Simulation summary

- antiperovskite AuCa3N, uniaxial strain ε = -1.2% along [001]: r2SCAN+SOC mean density of states in a window of roughly ±0.2 eV centred on E_F 0.400 states/eV per atom, strain-induced change in total energy 1.108 meV/atom, uniaxial stress (tension positive) -1.351 GPa
- Zn10PdCo (space group C2/m, no. 12): HISS average volume per atom 13.7 Å³/atom
- Hg4BeSe5 (space group I-4, no. 82), (001)-plane biaxial strain: -2%: DFT (r2SCAN) strain component in the direction normal to (001) 2.640 %
- Sn2Pb2SSe3 (space group Pmm2, no. 25), uniaxial strain ε = +0.75% along [010]: BEEF-vdW average volume per atom 29.7 Å³/atom
- Ti3P (space group Pm-3n): DFT-PBEsol (remark: doubtful) resistivity ρ at 300 K 101.3 μΩ cm
- MnGa2S4 (space group I-4): DFT (r2SCAN) heat of formation -0.95 eV/atom
- VWN (space group C2/m, no. 12): DFT-PBEsol incompressibility 315 GPa
- tetragonal YNbO4 (space group I41/a), +0.75% uniaxial strain along [001]: DFT-PBEsol static k value 20.6
- GaInCu2Se2Te2 (space group C2, no. 5), (001)-plane biaxial strain: +3%: r2SCAN+rVV10 average volume per atom 26.5 Å³/atom
- WPd2 (space group Immm), +2% biaxial strain in the (001) plane: PET-MAD-S 1.6 (machine-learned potential) min. optical phonon freq. at Γ (imag. as negative) 103.7 cm^-1
- ordered Zn0.5Hg0.5Te (space group P3m1, no. 156): DFT-PBEsol heat of formation -0.26 eV/atom
- TeSe2 (space group C2, no. 5), uniaxial strain ε = -1.6% along [010]: r2SCAN+D3(BJ) min. optical phonon freq. at Γ (imag. as negative) 104.5 cm^-1
- Cd2Pb2SSe3 (space group Pm, no. 6), +3.6% shear, axes [001] and [010]: hybrid DFT (HSE06) mean nearest-neighbour (NN) spacing 2.827 Å, shortest Se–neighbor distance in the first coordination shell 2.790 Å, longest center-to-vertex distance in the Se coordination polyhedron 3.091 Å
- CdAlSbSe (space group R3m): DFT-PBEsol incompressibility 52 GPa
- HfTi2Os3Al6 (space group Imm2): DFT-PBEsol incompressibility 183 GPa
- V2ScYO8 (space group I-4m2, no. 119): DFT-PBEsol polycrystalline shear modulus in the Voigt-Reuss-Hill approximation 52.08 GPa, VRH Young's modulus 139.7 GPa, largest normal-mode wavenumber at the simulation cell's Brillouin-zone center 924.9 cm^-1, ΔE_mix vs. I41/amd YVO4 and I41/amd ScVO4 14.59 meV/atom, Poisson's ratio (Hill) 0.341, isotropic aggregate V_P 7.294 km s⁻¹
- Hg2CdZnS4 (space group I-4, no. 82): DFT-PBEsol average volume per atom 23.5 Å³/atom
- TaZrSi (space group I4/mmm, no. 139): HISS (remark: doubtful: it includes the strain energy of another functional's geometry) total-energy difference E − E_P4/nmm -2.70 meV/atom
- Ca3PBrI2 (space group Pm): hybrid DFT (HSE06) calculated VBM–CBM gap 3.00 eV
- Co3Si (space group Pm-3m): HISS average volume per atom 11.6 Å³/atom
- Be4SO7 (space group F-43m, no. 216): DFT-PBEsol isotropic aggregate V_P 11.00 km s⁻¹, v_t (polycrystal) 6.517 km s⁻¹, Debye temperature (elastic) 1080 K
- delafossite CoPdO2, ε = +1.5% along [0001], all other strain components zero: hybrid DFT (HSE06) mean density of states in a window of roughly ±0.2 eV centred on E_F 0.080 states/eV per atom, strain-induced change in total energy 4.476 meV/atom, uniaxial stress (tension positive) 9.254 GPa
- NiIr2 (space group P-3m1, no. 164): r2SCAN+rVV10 average volume per atom 13.1 Å³/atom
- SiW (space group P4/nmm): PET-OMat-S (machine-learned potential) average volume per atom 14.2 Å³/atom
- Hf2ScN3 (space group P-3m1, no. 164): DFT-PBEsol stiffness matrix element C33 464.2 GPa, stiffness matrix element C44 196.0 GPa, polarization-averaged intraband plasma energy 7.145 eV, Drude ħω_p (ab-plane component) 7.458 eV, ω_p ∥ c 6.472 eV, ⟨ρλ⟩ (orientational average) 9.252 10⁻¹⁶ Ω m²
- GaKGeSe4 (space group I-4, no. 82): HISS average volume per atom 29.7 Å³/atom
- Nb2Mg3O8 (space group C2/m, no. 12), uniaxial strain ε = -3% along [001]: hybrid DFT (HSE06) (remark: without LO-TO splitting) highest Γ-point phonon frequency 879 cm^-1
- LaSrPSe (space group R3m, no. 160), (0001)-plane biaxial strain: +1.6%: DFT (r2SCAN) (remark: without LO-TO splitting) highest Γ-point phonon frequency 236 cm^-1
- AlInAg2Se4 (space group I-4, no. 82): DD-RSH-CAM calculated VBM–CBM gap 2.00 eV
- NiAs-type MgTe, (0001)-plane biaxial strain: +1.5%: DFT (r2SCAN) (remark: without LO-TO splitting) highest Γ-point phonon frequency 305 cm^-1
- Cr3Si (space group Fm-3m, no. 225), uniaxial strain ε = -0.8% along [001]: DFT-PBEsol min. optical phonon freq. at Γ (imag. as negative) 185.6 cm^-1
- CuNiRuTa (space group Pmmm, no. 47): HISS mean density of states in a window of roughly ±0.2 eV centred on E_F 0.131 states/eV per atom